r2SCAN gives the yttrium cobalt silicide Y₂CoSi (Amm2, No. 38) a J_s of 0.12 T and a spin polarization at E_F of -46 %.

r2SCAN predicts that the Ti-Ta-Al compound Ti₅TaAl₄ (P4/mmm, No. 123) has a J_s of 0.077 T and a spin polarization at E_F of 10 %.